| Formula | Symmetry | Method | Computed band gap [eV] |
|---|---|---|---|
| trigonal KNaCdTe2 | P3m1 | HSE06 | 1.44 |
| Ag15CuBe8Ge8O32 | I-4 | HSE06 | 1.40 |
| tetragonal BaMg2PtCu | P4/nmm | r²SCAN | 0.00 |
| calcium ferrite-type CaAl2O4 | - | PBE0 | 7.52 |
| monoclinic Cu2MgZrO4 | P2/m | HSE06 | 3.15 |
| orthorhombic RhVO4 | Cmcm | HSE06 | 2.13 |
| orthorhombic Hg11Te12 | Pmm2 | r2SCAN+rVV10 | 0.00 |
| orthorhombic Ag2BiF5 | Pnma | HSE06 | 2.65 |
| trigonal Na2Sr7O8 | P-3m1 | r2SCAN+rVV10 | 3.88 |
| hexagonal Ta6MoN7 | P-62m | r²SCAN | 0.00 |
| monoclinic Ta2Te3 | C2/m | r2SCAN+D4 | 0.00 |
| CsAcTe2 | P63/mmc | HSE06 | 2.58 |